Simulation summary

DFT (r2SCAN) gives Na2CO3(001) (space group C2/m) (outermost layer half a plane of Na, subsurface O) an outward displacement of the outermost Na atoms relative to the slab centre of -0.03 Å. DFT (r2SCAN) predicts that Ir2PuSi2(101) (space group P4/nmm) (outermost layer half a plane of Pu, subsurface IrSi) has an outward displacement of the outermost Pu atoms relative to the slab centre of -0.28 Å. DFT (r2SCAN) predicts that orthorhombic TaLaO4(110) (outermost layer O, subsurface La) has an outward displacement of the outermost O atoms relative to the slab centre of -0.10 Å. DFT (r2SCAN) gives Ga5CoTm(112) (space group P4/mmm) (outermost layer 2 Ga, subsurface TmCoGa) an outward displacement of the outermost Ga atoms relative to the slab centre of 0.12 Å.